Computed values

formula; space group; case; functional; remark; result
IrAl; #221; Al vacancy (VAl); RPBE + defect scattering theory; "not checked against measurements; may not be converged with the cell's size; spin-orbit coupling would change it"; residual resistivity in the dilute limit 5.97 μΩ cm per at.%
potassium metal; #225; crystal structure from r2SCAN; LAK; -; product ρλ of resistivity and mean free path (constant mean free path) 23.0 ×10⁻¹⁶ Ω m²
ruthenium metal; #194; (0001) cleavage through a layer of interstitial H, H coverage of the plane 31.58 atoms nm⁻² or 2 per primitive 1×1 cell, no net cell charge, cleavage through a 2.13 Å interlayer gap; r²SCAN; -; "change in the relaxed work of separation per H atom (its segregation energy from the crystal to the new surface, negative if it embrittles) -0.97 eV; relative change in the relaxed work of separation (from the pure crystal's) -87.0 %"
P21/c-phase Hf0.5Zr0.5O2 with 3.12% of cation sites Al, 3.12% of cation sites Y and 1.56% of O sites vacant to compensate charge; -; unstressed, disorder represented by a single Hf15Zr15AlYO63 quasirandom cell; r2SCAN+rVV10; not checked against measurements; "shortest edge of the pseudocubic cell 5.122 Å; middle edge of the pseudocubic cell 5.197 Å; longest edge of the pseudocubic cell 5.268 Å"